Computed values

* (001)-oriented polar orthorhombic Hf₀.₅Zr₀.₅O₂ (space group Pca2_1) between short-circuited (110)-oriented molybdenum electrodes, 8 cation planes thick, ordered alloy, bcc Mo strained to fit the film, abrupt single-domain model, polarization counted from cubic fluorite, with W in place of all the outermost cations and 1 O added for each outermost cation at its top interface, polarized toward the top interface: LDA on r2SCAN+rVV10 geometries (remark: not checked against measurements) internal electric field along the film normal (positive along the polarization) 0.0 MV/cm